MnPSe3 (R-3) was studied in DFT (LDA) (remark: not the ground state), where its formation energy per atom equals -0.20 eV per atom.
Ag1 I4 Sc1 (No. 10) was studied in PBE+D3(BJ), where its average volume per atom equals 34.0 Å3/atom.
Within DFT-r2SCAN, Pb1 Si2 (No. 119) (remark: without LO-TO splitting) is found to have a highest optical phonon frequency at Γ of 420 cm^-1.
NiSi2 (Fm-3m) (+3% biaxial strain in the (110) plane, other dimensions held) was studied in DFT-PBEsol, where its average distance from each atom to its closest neighbor equals 2.370 angstrom, its minimum first-shell coordination distance d_min of Ni equals 2.370 angstrom and its longest Ni–neighbour distance in the first coordination sphere equals 2.391 angstrom.
C4 Ge1 Si4 Sn1 (No. 156) was studied in GFN1-xTB (tight binding), where its electronic DOS in a window of about ±0.2 eV centered on the Fermi energy equals 0.315 states/eV per atom.
Within DFT-HSE06, Ag1 Br6 Rb2 Sc1 (No. 225) (under biaxial strain of +3% in the (111) plane) is found to have a theoretical bandgap of 4.07 eV.
Within DFT-PBE, GeSi2O6 (C2) (-2% biaxial strain in the (001) plane) is found to have a CBM effective mass of 0.54 m_0.
Pt1 S2 Se2 Ta1 (No. 164) was studied in DFT-PBE, where its electronic DOS in a window of about ±0.2 eV centered on the Fermi energy equals 0.338 states/eV per atom.